Simulation summary

Formula & Symmetry & Functional & Result \\
\hline
BaTa$_3$Zn$_5$ & P$\bar{6}$m2, no. 187 & PET-MAD, harmonic, on a structure that the potential relaxed and DFT didn't & minimum optical mode frequency at Γ from a machine-learning force field (MLFF, imaginary modes negative) 7 cm^-1; highest Γ-point phonon frequency without LO-TO splitting (machine-learning potential) 312 cm^-1; lowest vibrational wavenumber among modes that double the unit cell (machine-learned force field, negative when imaginary) -7 cm^-1; MLIP maximum phonon frequency 312 cm^-1 \\
Ba$_2$AgAu$_6$ & C2, no. 5 & PET-MAD, harmonic, on a structure that the potential relaxed and DFT didn't & minimum optical mode frequency at Γ from a machine-learning force field (MLFF, imaginary modes negative) 21 cm^-1; highest Γ-point phonon frequency without LO-TO splitting (machine-learning potential) 165 cm^-1; lowest vibrational wavenumber among modes that double the unit cell (machine-learned force field, negative when imaginary) 13 cm^-1; largest imaginary phonon frequency from a machine-learning potential (given as negative, 0 if none) 0 cm^-1; MLIP maximum phonon frequency 165 cm^-1; MLIP-predicted mean phonon wavenumber 76 cm^-1 \\
LaTi$_4$Pd$_2$ & P4/nmm, no. 129 & a learned potential, harmonic, on a structure that the potential relaxed and DFT didn't & minimum optical mode frequency at Γ from a machine-learning force field (MLFF, imaginary modes negative) 49 cm^-1; highest Γ-point phonon frequency without LO-TO splitting (machine-learning potential) 296 cm^-1; lowest vibrational wavenumber among modes that double the unit cell (machine-learned force field, negative when imaginary) 17 cm^-1; largest imaginary phonon frequency from a machine-learning potential (given as negative, 0 if none) 0 cm^-1; MLIP maximum phonon frequency 304 cm^-1; MLIP-predicted mean phonon wavenumber 165 cm^-1 \\
YTi$_3$N$_5$ & Cmcm, no. 63 & PET-MAD, harmonic, on a structure that the potential relaxed and DFT didn't & minimum optical mode frequency at Γ from a machine-learning force field (MLFF, imaginary modes negative) 69 cm^-1; highest Γ-point phonon frequency without LO-TO splitting (machine-learning potential) 765 cm^-1; lowest vibrational wavenumber among modes that double the unit cell (machine-learned force field, negative when imaginary) 27 cm^-1; largest imaginary phonon frequency from a machine-learning potential (given as negative, 0 if none) 0 cm^-1; MLIP maximum phonon frequency 790 cm^-1; MLIP-predicted mean phonon wavenumber 387 cm^-1 \\
PdSnGe & Pmn2$_1$, no. 31 & PET-MAD, harmonic, on a structure that the potential relaxed and DFT didn't & minimum optical mode frequency at Γ from a machine-learning force field (MLFF, imaginary modes negative) 56 cm^-1; highest Γ-point phonon frequency without LO-TO splitting (machine-learning potential) 218 cm^-1; lowest vibrational wavenumber among modes that double the unit cell (machine-learned force field, negative when imaginary) 29 cm^-1; largest imaginary phonon frequency from a machine-learning potential (given as negative, 0 if none) 0 cm^-1; MLIP maximum phonon frequency 218 cm^-1; MLIP-predicted mean phonon wavenumber 126 cm^-1 \\
Sr$_5$C$_2$Te & Cm, no. 8 & a learned potential, harmonic, on a structure that the potential relaxed and DFT didn't & minimum optical mode frequency at Γ from a machine-learning force field (MLFF, imaginary modes negative) 7 cm^-1; highest Γ-point phonon frequency without LO-TO splitting (machine-learning potential) 1677 cm^-1; lowest vibrational wavenumber among modes that double the unit cell (machine-learned force field, negative when imaginary) -13 cm^-1; largest imaginary phonon frequency from a machine-learning potential (given as negative, 0 if none) -13 cm^-1; MLIP maximum phonon frequency 1677 cm^-1 \\
SnTaO$_4$ & C2/c, no. 15 & PET-MAD, harmonic, on a structure that the potential relaxed and DFT didn't & minimum optical mode frequency at Γ from a machine-learning force field (MLFF, imaginary modes negative) 56 cm^-1; highest Γ-point phonon frequency without LO-TO splitting (machine-learning potential) 883 cm^-1; lowest vibrational wavenumber among modes that double the unit cell (machine-learned force field, negative when imaginary) 32 cm^-1; largest imaginary phonon frequency from a machine-learning potential (given as negative, 0 if none) 0 cm^-1; MLIP maximum phonon frequency 902 cm^-1; MLIP-predicted mean phonon wavenumber 346 cm^-1 \\
Zn$_3$TiO$_5$ & Pmn2$_1$, no. 31 & PET-MAD, harmonic, on a structure that the potential relaxed and DFT didn't & minimum optical mode frequency at Γ from a machine-learning force field (MLFF, imaginary modes negative) -114 cm^-1; highest Γ-point phonon frequency without LO-TO splitting (machine-learning potential) 721 cm^-1; lowest vibrational wavenumber among modes that double the unit cell (machine-learned force field, negative when imaginary) -114 cm^-1; largest imaginary phonon frequency from a machine-learning potential (given as negative, 0 if none) -114 cm^-1; MLIP maximum phonon frequency 745 cm^-1 \\
Ga$_2$ZrO$_3$ & P2$_1$/c, no. 14 & PET-MAD, harmonic, on a structure that the potential relaxed and DFT didn't & minimum optical mode frequency at Γ from a machine-learning force field (MLFF, imaginary modes negative) -9 cm^-1; highest Γ-point phonon frequency without LO-TO splitting (machine-learning potential) 799 cm^-1; lowest vibrational wavenumber among modes that double the unit cell (machine-learned force field, negative when imaginary) -32 cm^-1; largest imaginary phonon frequency from a machine-learning potential (given as negative, 0 if none) -32 cm^-1; MLIP maximum phonon frequency 799 cm^-1 \\
Ta$_2$ON$_2$ & Cmc2$_1$, no. 36 & PET-MAD, harmonic, on a structure that the potential relaxed and DFT didn't & minimum optical mode frequency at Γ from a machine-learning force field (MLFF, imaginary modes negative) 95 cm^-1; highest Γ-point phonon frequency without LO-TO splitting (machine-learning potential) 810 cm^-1; lowest vibrational wavenumber among modes that double the unit cell (machine-learned force field, negative when imaginary) 62 cm^-1; largest imaginary phonon frequency from a machine-learning potential (given as negative, 0 if none) 0 cm^-1; MLIP maximum phonon frequency 814 cm^-1; MLIP-predicted mean phonon wavenumber 372 cm^-1 \\
Gd$_2$MgO$_4$ & P$\bar{3}$m1, no. 164 & PET-OMat, harmonic, on a structure that the potential relaxed and DFT didn't & minimum optical mode frequency at Γ from a machine-learning force field (MLFF, imaginary modes negative) 53 cm^-1; highest Γ-point phonon frequency without LO-TO splitting (machine-learning potential) 577 cm^-1; lowest vibrational wavenumber among modes that double the unit cell (machine-learned force field, negative when imaginary) 30 cm^-1; largest imaginary phonon frequency from a machine-learning potential (given as negative, 0 if none) 0 cm^-1; MLIP maximum phonon frequency 577 cm^-1; MLIP-predicted mean phonon wavenumber 296 cm^-1 \\
CuNbO$_4$ & I4/mcm, no. 140 & PET-MAD, harmonic, on a structure that the potential relaxed and DFT didn't & minimum optical mode frequency at Γ from a machine-learning force field (MLFF, imaginary modes negative) 146 cm^-1; highest Γ-point phonon frequency without LO-TO splitting (machine-learning potential) 727 cm^-1; lowest vibrational wavenumber among modes that double the unit cell (machine-learned force field, negative when imaginary) 88 cm^-1; largest imaginary phonon frequency from a machine-learning potential (given as negative, 0 if none) 0 cm^-1; MLIP maximum phonon frequency 763 cm^-1; MLIP-predicted mean phonon wavenumber 394 cm^-1 \\
CaMnO(SeO$_3$) & C2, no. 5 & PET-OMat, harmonic, on a structure that the potential relaxed and DFT didn't & minimum optical mode frequency at Γ from a machine-learning force field (MLFF, imaginary modes negative) 35 cm^-1; highest Γ-point phonon frequency without LO-TO splitting (machine-learning potential) 801 cm^-1; lowest vibrational wavenumber among modes that double the unit cell (machine-learned force field, negative when imaginary) 19 cm^-1; largest imaginary phonon frequency from a machine-learning potential (given as negative, 0 if none) 0 cm^-1; MLIP maximum phonon frequency 816 cm^-1; MLIP-predicted mean phonon wavenumber 307 cm^-1 \\
Rb$_2$CuVO$_4$ & P2$_1$/m, no. 11 & PET-MAD, harmonic, on a structure that the potential relaxed and DFT didn't & minimum optical mode frequency at Γ from a machine-learning force field (MLFF, imaginary modes negative) 47 cm^-1; highest Γ-point phonon frequency without LO-TO splitting (machine-learning potential) 885 cm^-1; lowest vibrational wavenumber among modes that double the unit cell (machine-learned force field, negative when imaginary) 25 cm^-1; largest imaginary phonon frequency from a machine-learning potential (given as negative, 0 if none) 0 cm^-1; MLIP maximum phonon frequency 922 cm^-1; MLIP-predicted mean phonon wavenumber 296 cm^-1 \\
NiW$_2$O$_7$ & C2/c, no. 15 & PET-OMat, harmonic, on a structure that the potential relaxed and DFT didn't & minimum optical mode frequency at Γ from a machine-learning force field (MLFF, imaginary modes negative) 68 cm^-1; highest Γ-point phonon frequency without LO-TO splitting (machine-learning potential) 932 cm^-1; lowest vibrational wavenumber among modes that double the unit cell (machine-learned force field, negative when imaginary) 43 cm^-1; largest imaginary phonon frequency from a machine-learning potential (given as negative, 0 if none) 0 cm^-1; MLIP maximum phonon frequency 957 cm^-1; MLIP-predicted mean phonon wavenumber 381 cm^-1 \\
IrCu$_2$Ag & P4/nmm, no. 129 & PET-MAD, harmonic, on a structure that the potential relaxed and DFT didn't & minimum optical mode frequency at Γ from a machine-learning force field (MLFF, imaginary modes negative) 5 cm^-1; highest Γ-point phonon frequency without LO-TO splitting (machine-learning potential) 246 cm^-1; lowest vibrational wavenumber among modes that double the unit cell (machine-learned force field, negative when imaginary) -20 cm^-1; largest imaginary phonon frequency from a machine-learning potential (given as negative, 0 if none) -20 cm^-1; MLIP maximum phonon frequency 254 cm^-1 \\
La$_2$In$_3$N$_5$ & Pmn2$_1$, no. 31 & PET-MAD, harmonic, on a structure that the potential relaxed and DFT didn't & minimum optical mode frequency at Γ from a machine-learning force field (MLFF, imaginary modes negative) 14 cm^-1; highest Γ-point phonon frequency without LO-TO splitting (machine-learning potential) 629 cm^-1; lowest vibrational wavenumber among modes that double the unit cell (machine-learned force field, negative when imaginary) 7 cm^-1; largest imaginary phonon frequency from a machine-learning potential (given as negative, 0 if none) 0 cm^-1; MLIP maximum phonon frequency 629 cm^-1; MLIP-predicted mean phonon wavenumber 286 cm^-1 \\
La$_2$Mg$_2$Te$_5$ & P$\bar{4}$m2, no. 115 & PET-MAD, harmonic, on a structure that the potential relaxed and DFT didn't & minimum optical mode frequency at Γ from a machine-learning force field (MLFF, imaginary modes negative) 35 cm^-1; highest Γ-point phonon frequency without LO-TO splitting (machine-learning potential) 287 cm^-1; lowest vibrational wavenumber among modes that double the unit cell (machine-learned force field, negative when imaginary) 18 cm^-1; largest imaginary phonon frequency from a machine-learning potential (given as negative, 0 if none) 0 cm^-1; MLIP maximum phonon frequency 287 cm^-1; MLIP-predicted mean phonon wavenumber 121 cm^-1 \\
AgAuRu$_2$Se$_5$ & Pc, no. 7 & PET-MAD, harmonic, on a structure that the potential relaxed and DFT didn't & minimum optical mode frequency at Γ from a machine-learning force field (MLFF, imaginary modes negative) 7 cm^-1; highest Γ-point phonon frequency without LO-TO splitting (machine-learning potential) 277 cm^-1; lowest vibrational wavenumber among modes that double the unit cell (machine-learned force field, negative when imaginary) -23 cm^-1; largest imaginary phonon frequency from a machine-learning potential (given as negative, 0 if none) -23 cm^-1; MLIP maximum phonon frequency 277 cm^-1 \\
Nb$_3$Rh$_2$As$_2$ & P2$_1$/m, no. 11 & PET-MAD, harmonic, on a structure that the potential relaxed and DFT didn't & minimum optical mode frequency at Γ from a machine-learning force field (MLFF, imaginary modes negative) 85 cm^-1; highest Γ-point phonon frequency without LO-TO splitting (machine-learning potential) 295 cm^-1; lowest vibrational wavenumber among modes that double the unit cell (machine-learned force field, negative when imaginary) 50 cm^-1; largest imaginary phonon frequency from a machine-learning potential (given as negative, 0 if none) 0 cm^-1; MLIP maximum phonon frequency 297 cm^-1; MLIP-predicted mean phonon wavenumber 173 cm^-1 \\
Sr2Gd2O5 & R-3m & PET-OMat, harmonic, on a structure that the potential relaxed and DFT didn't & minimum optical mode frequency at Γ from a machine-learning force field (MLFF, imaginary modes negative) 64 cm^-1; highest Γ-point phonon frequency without LO-TO splitting (machine-learning potential) 489 cm^-1; lowest vibrational wavenumber among modes that double the unit cell (machine-learned force field, negative when imaginary) 32 cm^-1; largest imaginary phonon frequency from a machine-learning potential (given as negative, 0 if none) 0 cm^-1; MLIP maximum phonon frequency 561 cm^-1; MLIP-predicted mean phonon wavenumber 243 cm^-1 \\
MnAu$_6$Zn & C2/m, no. 12 & PET-OMat, harmonic, on a structure that the potential relaxed and DFT didn't & minimum optical mode frequency at Γ from a machine-learning force field (MLFF, imaginary modes negative) 26 cm^-1; highest Γ-point phonon frequency without LO-TO splitting (machine-learning potential) 161 cm^-1; lowest vibrational wavenumber among modes that double the unit cell (machine-learned force field, negative when imaginary) 13 cm^-1; largest imaginary phonon frequency from a machine-learning potential (given as negative, 0 if none) 0 cm^-1; MLIP maximum phonon frequency 169 cm^-1; MLIP-predicted mean phonon wavenumber 92 cm^-1 \\
MgZnBeO$_3$ & Cc, no. 9 & PET-MAD, harmonic, on a structure that the potential relaxed and DFT didn't & minimum optical mode frequency at Γ from a machine-learning force field (MLFF, imaginary modes negative) 96 cm^-1; highest Γ-point phonon frequency without LO-TO splitting (machine-learning potential) 825 cm^-1; lowest vibrational wavenumber among modes that double the unit cell (machine-learned force field, negative when imaginary) 72 cm^-1; largest imaginary phonon frequency from a machine-learning potential (given as negative, 0 if none) 0 cm^-1; MLIP maximum phonon frequency 874 cm^-1; MLIP-predicted mean phonon wavenumber 438 cm^-1 \\
Nb$_2$SeS$_2$ & C222$_1$, no. 20 & PET-OMat, harmonic, on a structure that the potential relaxed and DFT didn't & minimum optical mode frequency at Γ from a machine-learning force field (MLFF, imaginary modes negative) 70 cm^-1; highest Γ-point phonon frequency without LO-TO splitting (machine-learning potential) 391 cm^-1; lowest vibrational wavenumber among modes that double the unit cell (machine-learned force field, negative when imaginary) 45 cm^-1; largest imaginary phonon frequency from a machine-learning potential (given as negative, 0 if none) 0 cm^-1; MLIP maximum phonon frequency 391 cm^-1; MLIP-predicted mean phonon wavenumber 232 cm^-1 \\